{"formula": "CuGeAsTe", "sg": "R3m, No. 160", "case": "(01-12) surface plane", "xc": "r²SCAN+rVV10", "surface energy per unit area [J/m²]": 0.45}
{"formula": "Zr3NbO (zirconium niobium oxide)", "sg": "Pm-3m, No. 221", "xc": "r2SCAN", "rigidity modulus [GPa]": 63, "Young's modulus [GPa]": 166}